Calculations on Zr4PbCdC2 (P-6m2) (on the lattice of Zr4GeCdC2) with r2SCAN yield a mean distance to the nearest neighbour of 2.481 Å and a mean distance from the Pb site to its 6 nearest neighbours of 3.080 Å.
Calculations on Ti₂Nb₅ (C2/m, no. 12) (in the unit cell of Ti₂Mo₅) with r2SCAN yield a mean distance to the nearest neighbour of 2.701 Å and a mean distance from the Nb site to its first shell of neighbours of 2.888 Å.
Calculations on AgAu₂InBi₂ (P4̄m2, no. 115) (in the unit cell of AgAu₂InSb₂) with PBEsol yield a mean distance to the nearest neighbour of 2.828 Å and a mean distance from the Bi site to its 4 nearest neighbours of 2.829 Å.
With r2SCAN, we obtain for Ti₆AlInN₂ (P4/mmm, no. 123) (in the unit cell of Ti₆TlInN₂) a mean distance to the nearest neighbour of 2.252 Å and a mean distance from the Al site to its 12 nearest neighbours of 2.901 Å.
With r2SCAN+rVV10, we obtain for Ni2Se (Cmcm) (+2% uniaxial strain along [001], other dimensions held) a mean distance to the nearest neighbour of 2.289 Å, a shortest distance from Ni to its first shell of neighbours of 2.276 Å and a longest distance from Ni to its first shell of neighbours of 2.538 Å.
With PBEsol, we obtain for Si₃C₂Ge (Cm, no. 8) (under biaxial strain of +1.5% in the (001) plane, other dimensions fixed) a mean distance to the nearest neighbour of 1.990 Å, a shortest distance from C to its first shell of neighbours of 1.892 Å and a longest distance from C to its first shell of neighbours of 2.062 Å.
Calculations on Ga₄TeS₃ (Pm, no. 6) (+1.12% [100]/[010] shear strain) with HSE06+D3 yield a mean distance to the nearest neighbour of 2.376 Å, a shortest distance from Te to its first shell of neighbours of 2.592 Å and a longest distance from Te to its first shell of neighbours of 2.611 Å.
Calculations on 2H-molybdenum ditelluride (P6₃/mmc, no. 194) (+2.25% [11̄00]/[0001] shear strain) with r2SCAN+rVV10 yield a mean distance to the nearest neighbour of 2.719 Å, a shortest distance from Mo to its first shell of neighbours of 2.719 Å and a longest distance from Mo to its first shell of neighbours of 2.723 Å.
Calculations on HgPb₃Se₂Te₂ (Cmmm, no. 65) (under biaxial strain of +2.4% in the (010) plane, other dimensions fixed) with r2SCAN yield a mean distance to the nearest neighbour of 3.087 Å, a shortest distance from Te to its first shell of neighbours of 3.025 Å and a longest distance from Te to its first shell of neighbours of 3.294 Å.
Calculations on MgHfYAg (P4mm) (on the lattice of MgHfZrAg) with r2SCAN yield a mean distance to the nearest neighbour of 2.919 Å and a mean distance from the Y site to its 12 nearest neighbours of 3.240 Å.
With PBEsol, we obtain for BaNiO₂ (P3₁21, no. 152) (up-up-down spin configuration) a mean distance to the nearest neighbour of 2.064 Å.
Calculations on LaNi₃PtAl₆ (Amm2, no. 38) (in the unit cell of LaNi₃PtGa₆) with r2SCAN yield a mean distance to the nearest neighbour of 2.523 Å and a mean distance from the Al site to its first shell of neighbours of 2.710 Å.
Calculations on sodium oxide (Na₂O) (Fd3̄m, no. 227) (under biaxial strain of +2% in the (111) plane, other dimensions fixed) with HSE06 yield a mean distance to the nearest neighbour of 2.176 Å, a shortest distance from O to its first shell of neighbours of 2.173 Å and a longest distance from O to its first shell of neighbours of 2.179 Å.
With r2SCAN, we obtain for Ga₃Al₂As₅ (I4̄m2, no. 119) (under biaxial strain of +2% in the (001) plane, other dimensions fixed) a mean distance to the nearest neighbour of 2.487 Å, a shortest distance from Ga to its first shell of neighbours of 2.488 Å and a longest distance from Ga to its first shell of neighbours of 2.493 Å.
With r2SCAN, we obtain for Cu3SbS4 (P-43m) (-3% biaxial strain in the (110) plane, other dimensions held) a mean distance to the nearest neighbour of 2.385 Å and a longest distance from S to its first shell of neighbours of 2.464 Å.
Calculations on IrNi4CuAl4 (Cm) (+3% biaxial strain in the (100) plane, other dimensions held) with PBEsol yield a mean distance to the nearest neighbour of 2.482 Å, a shortest distance from Cu to its first shell of neighbours of 2.546 Å and a longest distance from Cu to its first shell of neighbours of 2.731 Å.